Calculated properties

| Compound | System | Theory | Formed H-Si bond length in the final state (FS) [angstrom] |
|---|---|---|---|
| Cl/Si(001)-(2×1) with rebonded SB-type steps | reaction GeH4(g) + Cl* → H* + GeH3Cl(g) (exchange with a surface group; the two bonds swap partners) at a surface Si atom that is rebonded to a step, A = 4.73 nm² per surface cell | r2SCAN+rVV10 | 1.49 |